We ran r2SCAN+D3(BJ)-ATM on RbCsGeBr4 (I4mm, No. 107) (-2% (110) biaxial strain) (remark: doubtful) and found that its average ε_∞ is 4.848 and its mean long-wavelength refractive index is 2.202.

When AgK4RbO2Te (P4/mmm, No. 123) is calculated with DFT-PBEsol, the average ε_∞ is 3.466 and the mean long-wavelength refractive index is 1.862.

We ran DFT-PBEsol on Na2ScO6Br (R-3) (remark: doubtful: two programs disagree under PBEsol) and found that its average ε_∞ is 5.464 and its mean long-wavelength refractive index is 2.338.

We ran SG4 on cesium strontium iodide (Cmcm, No. 63) and found that its average ε_∞ is 3.353 and its mean long-wavelength refractive index is 1.831.

When BiMg2SbO6 (R-3, No. 148) is calculated with EV93, the average ε_∞ is 4.201, the mean long-wavelength refractive index is 2.050 and the birefringence Δn (n_e − n_o) is 0.201.

We ran DFT-r2SCAN on ordered CaSi0.5Ge1.5O5 (P-1, No. 2) and found that its average ε_∞ is 3.451 and its mean long-wavelength refractive index is 1.858.

When Li2KSbSeS3 (Cm, No. 8) is calculated with DFT-r2SCAN, the average ε_∞ is 4.297 and the mean long-wavelength refractive index is 2.073.

We ran DFT-r2SCAN on LiNa2O3 (Cm, No. 8) and found that its average ε_∞ is 2.393 and its mean long-wavelength refractive index is 1.547.

We ran DFT-PBEsol on IrKS2 (R3m, No. 160) (remark: doubtful) and found that its average ε_∞ is 8.974, its mean κ_lat (T = 300 K) is 16.96 W/(m·K), its phonon thermal conductivity κ_ph in the plane normal to c at room temperature is 23.86 W/(m·K), its phonon thermal conductivity along the c-axis at room temperature is 3.148 W/(m·K), its lattice thermal conductivity (κ_xx + κ_yy + κ_zz)/3 at room temperature with one isotope per element is 17.44 W/(m·K) and its mean long-wavelength refractive index is 2.996.

When H2As2ZrO6 (P-3, No. 147) is calculated with DFT (LDA), the average ε_∞ is 3.807, the mean long-wavelength refractive index is 1.951 and the birefringence Δn (n_e − n_o) is -0.105.

When Na2LiTlI4 (Cmmm) is calculated with DFT-PBEsol, the average ε_∞ is 4.435 and the mean long-wavelength refractive index is 2.106.

We ran r2SCAN+D3(BJ) on Ag2Cs2Si3C (Pmm2, No. 25) (remark: doubtful) and found that its average ε_∞ is 4.797 and its mean long-wavelength refractive index is 2.190.

We ran r2SCAN+D3(BJ) on Bi2Ba2O2S3 (C2/m, No. 12) (-2.25% (100) biaxial strain) and found that its average ε_∞ is 6.924 and its mean long-wavelength refractive index is 2.631.

When AuRbSe2O8 (P-1, No. 2) is calculated with r2SCAN+D3(BJ)-ATM, the average ε_∞ is 3.216 and the mean long-wavelength refractive index is 1.793.

When indium monochloride (Cmcm, No. 63) ((001) biaxial strain, ε_∥ = +1.5%, ε_⊥ = 0) is calculated with DFT-PBEsol (remark: doubtful), the average ε_∞ is 6.913 and the mean long-wavelength refractive index is 2.629.

When Tl2AsPF8 (C2) is calculated with DFT-PBEsol, the average ε_∞ is 2.684 and the mean long-wavelength refractive index is 1.638.

When TlNaS3 (Cm, No. 8) is calculated with DFT-PBEsol (remark: doubtful), the average ε_∞ is 7.784 and the mean long-wavelength refractive index is 2.790.

We ran DFT-PBEsol on CsGeSeS2 (P1, No. 1) and found that its average ε_∞ is 5.261 and its mean long-wavelength refractive index is 2.294.

When MgGeSb2O8 (C2/m) is calculated with DFT-PBEsol (remark: doubtful), the average ε_∞ is 4.360 and the mean long-wavelength refractive index is 2.088.

We ran DFT-PBEsol on RbCs2P (Fm-3m) (remark: doubtful) and found that its average ε_∞ is 7.567 and its mean long-wavelength refractive index is 2.751.

We ran DFT-r2SCAN on Al2Ca2Se5 (Ima2, No. 46) (remark: doubtful) and found that its average ε_∞ is 6.103 and its mean long-wavelength refractive index is 2.470.

When Li2KAsS4 (I-42m, No. 121) is calculated with r2SCAN+D4, the average ε_∞ is 4.062, the mean long-wavelength refractive index is 2.015 and the birefringence Δn (n_e − n_o) is -0.001.

When Al2Zn3Te6 (R3, No. 146) is calculated with r2SCAN+D4, the average ε_∞ is 7.285, the mean long-wavelength refractive index is 2.699 and the birefringence Δn (n_e − n_o) is 0.040.

We ran DFT-PBEsol on Li2ThSr2Se5 (C2/m, No. 12) (using the Sr2ThLi2S5 cell parameters) (remark: doubtful) and found that its average ε_∞ is 7.024 and its mean long-wavelength refractive index is 2.650.

We ran r2SCAN+D3(BJ)-ATM on MgIn2GeO6 (R3) and found that its average ε_∞ is 3.965, its mean long-wavelength refractive index is 1.991 and its birefringence Δn (n_e − n_o) is -0.055.

When InTlRbCsTe2 (Pm, No. 6) is calculated with DFT-PBEsol (remark: doubtful), the average ε_∞ is 7.463 and the mean long-wavelength refractive index is 2.732.

We ran DFT-r2SCAN on SnTiLi4O6 (C2/m, No. 12) and found that its average ε_∞ is 3.935 and its mean long-wavelength refractive index is 1.984.

We ran EV93 on silicon(IV) oxide (C2, No. 5) (ε_[100] = -0.75%, uniaxial) and found that its average ε_∞ is 2.012 and its mean long-wavelength refractive index is 1.419. As measured, unstrained SiO2 (amorphous) has an electronic permittivity of 2.13 (293 K, square of refractive index). As measured, unstrained SiO2 (cristobalite) has a refractive index of 1.487 (at 589 nm).

When K2GeCl6 (I4/m, No. 87) is calculated with DFT (LDA), the average ε_∞ is 3.053 and the mean long-wavelength refractive index is 1.747.

We ran EV93 on Mg2CdS2Se (Cmc2_1, No. 36) and found that its average ε_∞ is 4.357 and its mean long-wavelength refractive index is 2.087.

We ran EV93 on Ga2CaB2O7 (R32, No. 155) (pressure: 2 GPa) and found that its average ε_∞ is 2.614, its mean long-wavelength refractive index is 1.617 and its birefringence Δn (n_e − n_o) is -0.054.

When ordered BaYAgS2Te0.5Se0.5 (Amm2, No. 38) is calculated with DFT-r2SCAN, the average ε_∞ is 6.034 and the mean long-wavelength refractive index is 2.456.